Computed values

ordered Mo₀.₇₅W₀.₂₅Pt₂ (Immm) by PET-OMat-S (machine-learned potential) => volume 15.6 Å^3/atom
Pt₄Ni₂CoFe (I4/mmm) by HISS => volume 13.8 Å^3/atom